Calculated properties

Task: estimate the DD-PBE0 on HSE06 geometries result for the C_{i}-O_{i} associate in silicon (charge +1, spin 1/2, about Cs symmetry, nucleus: Si with 4 Si at 2.33 to 2.36 Å, 5.15 Å from the atom with the most spin, mean of 2 alike) (remark: sensitive to the k-mesh).
Answer: spin-up minus spin-down electron count in the atom's Voronoi cell 0.016 electrons

Q: What does PBE0-D3(BJ)//ωB97X-D3(BJ) give for the gas-phase dissociative ionization e⁻ + BMe(AsH3) → B(AsH3)⁺ + CH3 + 2 e⁻ (remark: not checked against measurements; a ground state's spin is unsure)?
A: The 0 K thermochemical threshold energy is 10.55 eV.